Calculated properties

Q: What does HSE06 give for V$_4$O$_3$F$_9$ (P1, #1)?
A: The computed electronic band gap is 2.6 eV.

Q: What does HSE06 give for LiCa2IO6 (R-3)?
A: The computed electronic band gap is 5.0 eV.